DFT results

Calculations on Au5Sn (R32) with HSE06 yield a density of states within about 0.4 eV of the Fermi level of 0.237 states/eV per atom.
Calculations on yttrium-site lanthanum (next to 10 Ga and 3 Ni) in Y$_{2}$RuNiGa$_{4}$ (#38) (1/8 substitution) with HSEsol yield a density of states within about 0.4 eV of the Fermi level of 0.455 states/eV per atom.
With PBEsol, we obtain for carbon-site boron (site 4 of 4) in Hf$_{2}$Ta$_{5}$C$_{7}$ (#166) (4.76% B-doped) a density of states within about 0.4 eV of the Fermi level of 0.279 states/eV per atom.
With rev-vdW-DF2, we obtain for a neutral palladium vacancy in Ca$_{2}$Pd$_{2}$Cu$_{4}$P$_{5}$ (#139) (supercell of 26 atoms) a density of states within about 0.4 eV of the Fermi level of 0.294 states/eV per atom.
Calculations on a neutral Co-on-Hf antisite in HfZrCoSi2 (C2/m) (30-atom cell) with r2SCAN+rVV10 (remark: doubtful: the cells may be in different spin or electronic states, so their differences needn't come from the stated change) yield a density of states within about 0.4 eV of the Fermi level of 0.498 states/eV per atom.
Calculations on a neutral tantalum vacancy in TaNb$_{2}$N$_{3}$ (#44) (supercell of 24 atoms) with TPSS yield a density of states within about 0.4 eV of the Fermi level of 0.287 states/eV per atom.
With r2SCAN, we obtain for zirconium-site tantalum in Hf$_{3}$Zr$_{3}$FeBi$_{2}$ (#189) (16.7% Ta-doped) a density of states within about 0.4 eV of the Fermi level of 0.755 states/eV per atom.
Calculations on neutral yttrium on the gallium site (site 1 of 3) in MgY$_{4}$Ga$_{3}$ (#123) (supercell of 32 atoms) with PBEsol yield a density of states within about 0.4 eV of the Fermi level of 0.828 states/eV per atom.
With PBEsol, we obtain for Zr$_{4}$CuSe$_{4}$S$_{4}$ (#119) a density of states within about 0.4 eV of the Fermi level of 0.293 states/eV per atom.
With optB86b-vdW, we obtain for O substituting for N (site 1 of 7) in Ta3Nb4N7 (Amm2) (14.3% O) a density of states within about 0.4 eV of the Fermi level of 0.216 states/eV per atom.
Calculations on K$_{3}$Ta$_{2}$PbO$_{9}$ (#164) with r2SCAN+rVV10 yield a density of states within about 0.4 eV of the Fermi level of 0.454 states/eV per atom.
Calculations on a neutral W vacancy (6-fold site) in TaW2MoAs6 (Cm) (30-atom cell) with HSE06 yield a density of states within about 0.4 eV of the Fermi level of 0.308 states/eV per atom.
Calculations on P substituting for S in Pd2InS3 (P-3m1) (1 in 18) with HSEsol yield a density of states within about 0.4 eV of the Fermi level of 0.238 states/eV per atom.
Calculations on ruthenium-site osmium in SrRuGe$_{3}$ (#107) (1/5 substitution) with r2SCAN yield a density of states within about 0.4 eV of the Fermi level of 0.513 states/eV per atom.
Calculations on Mo substituting for Ta (site 2 of 2) in Ta3Ti2VC6 (P-1) (1 in 6) with HSE06 yield a density of states within about 0.4 eV of the Fermi level of 0.266 states/eV per atom.
With SCAN+rVV10, we obtain for neutral boron at an interstitial site in Sr$_{5}$Al$_{5}$Sn (#187) (supercell of 44 atoms) a density of states within about 0.4 eV of the Fermi level of 0.335 states/eV per atom.
Calculations on a neutral tungsten vacancy (site 1 of 3) in W$_{3}$MoC$_{2}$ (#10) (supercell of 36 atoms) with mBEEF yield a density of states within about 0.4 eV of the Fermi level of 0.483 states/eV per atom.
Calculations on Ru$_{3}$Pt$_{4}$NiAl$_{4}$ (#8) with r2SCAN yield a density of states within about 0.4 eV of the Fermi level of 0.686 states/eV per atom.
With HSE06, we obtain for Ca$_{3}$IrSn$_{3}$ (#2) a density of states within about 0.4 eV of the Fermi level of 0.338 states/eV per atom.
Calculations on Sn substituting for As in La2Pd2PAsO2 (P4mm) (1 in 4) with r2SCAN+SOC yield a density of states within about 0.4 eV of the Fermi level of 0.344 states/eV per atom.
With rev-vdW-DF2, we obtain for a neutral S-on-Pt antisite (next to 4 Se and 2 Te) in Pt4SSe5Te2 (Pm) (24-atom cell) a density of states within about 0.4 eV of the Fermi level of 0.301 states/eV per atom.
Calculations on Zr$_{2}$MoGe$_{2}$ (#127) with LDA yield a density of states within about 0.4 eV of the Fermi level of 0.382 states/eV per atom.
Calculations on a neutral Se vacancy (site 1 of 3) in TaW3S5Se3 (P1) (24-atom cell) with r2SCAN+D3(BJ) yield a density of states within about 0.4 eV of the Fermi level of 0.282 states/eV per atom.
Calculations on rhodium-site palladium (site 1 of 2) in RuRh$_{4}$Pt$_{7}$ (#164) (25% Pd-doped) with TASK yield a density of states within about 0.4 eV of the Fermi level of 1.416 states/eV per atom.